First-principles data

Zr6Co7Al16 (Fm-3m) | r2SCAN | theoretical density 5.34 g cm⁻³ | signed distance to the hull of all other phases (positive above) 3 meV per atom | atomization energy per atom 4.87 eV atom⁻¹ | density of states at the Fermi level 0.46 per eV per atom
CsCuO2 (Cmcm, No. 63) | r2SCAN | theoretical density 4.33 g cm⁻³ | signed distance to the hull of all other phases (positive above) -78 meV per atom | atomization energy per atom 3.71 eV atom⁻¹
InO(OH) (Pmn21) | optB86b-vdW | theoretical density 6.04 g cm⁻³ | signed distance to the hull of all other phases (positive above) -10 meV per atom [experiment: density = 6.25 g/cm³ (X-ray density)]
K6AsI3 (R3, No. 146) | PBE | theoretical density 2.16 g cm⁻³ | signed distance to the hull of all other phases (positive above) 50 meV per atom | atomization energy per atom 2.20 eV atom⁻¹
Ni(OH)4 (Aea2, No. 41) | r2SCAN+U+rVV10 | theoretical density 3.58 g cm⁻³ | signed distance to the hull of all other phases (positive above) 136 meV per atom
Tl2CaPb2Cu2O8 (I4/mmm, No. 139) | r2SCAN | theoretical density 8.79 g cm⁻³ | signed distance to the hull of all other phases (positive above) 69 meV per atom | atomization energy per atom 3.99 eV atom⁻¹
Gd2Sc2OsCl4 (Cc) | r2SCAN | theoretical density 5.47 g cm⁻³ | signed distance to the hull of all other phases (positive above) 29 meV per atom | atomization energy per atom 4.96 eV atom⁻¹
Li2In (Cmcm, No. 63) | r2SCAN | theoretical density 3.84 g cm⁻³ | signed distance to the hull of all other phases (positive above) -11 meV per atom | atomization energy per atom 2.21 eV atom⁻¹ | density of states at the Fermi level 0.24 per eV per atom
GeAs2Te4 (R-3m, No. 166) | r2SCAN+rVV10 | theoretical density 6.22 g cm⁻³ | atomization energy per atom 2.88 eV atom⁻¹ [experiment: density = 6.26 g/cm³ (trigonal, X-ray density)]
LiReO4 (F-43m) | PBE | theoretical density 2.75 g cm⁻³ | signed distance to the hull of all other phases (positive above) -193 meV per atom | atomization energy per atom 5.59 eV atom⁻¹ [experiment: LiReO4 (P-1): density = 4.81 g/cm³]
YNiSi3 (Cmmm) | PBE | theoretical density 4.69 g cm⁻³ | signed distance to the hull of all other phases (positive above) -21 meV per atom | atomization energy per atom 5.22 eV atom⁻¹ | density of states at the Fermi level 0.25 per eV per atom
YPb3 (Pm-3m, No. 221) | r2SCAN | theoretical density 10.28 g cm⁻³ | signed distance to the hull of all other phases (positive above) 17 meV per atom | atomization energy per atom 3.51 eV atom⁻¹ | density of states at the Fermi level 0.66 per eV per atom
nickel chromate (Cmcm, No. 63) | PBE | theoretical density 4.12 g cm⁻³ | signed distance to the hull of all other phases (positive above) -66 meV per atom | atomization energy per atom 5.01 eV atom⁻¹
LaCoO3 (R-3c) | PBE | theoretical density 7.24 g cm⁻³ | signed distance to the hull of all other phases (positive above) 18 meV per atom | atomization energy per atom 5.94 eV atom⁻¹ | density of states at the Fermi level 0.20 per eV per atom [experiment: density = 7280 kg/m³ (298 K, theoretical density from lattice constants)]
Ba2MgCd3Bi4 (P-4m2, No. 115) | r2SCAN+rVV10 | theoretical density 7.63 g cm⁻³ | signed distance to the hull of all other phases (positive above) 15 meV per atom | atomization energy per atom 2.64 eV atom⁻¹ | density of states at the Fermi level 0.037 per eV per atom
KLi2(OH)3 (Ama2, No. 40) | r2SCAN+rVV10 | theoretical density 2.09 g cm⁻³ | signed distance to the hull of all other phases (positive above) 7 meV per atom | atomization energy per atom 3.82 eV atom⁻¹